Crystal & Space group & System & Theory & Calculated smallest direct gap [eV] & experiment \\
\hline
6H-carborundum & P6₃mc, hexagonal & initial space group P63mc & PBE+D3(BJ) & 3.137 & SiC (3C, F-43m): smallest direct gap 6.0 eV (298 K) \\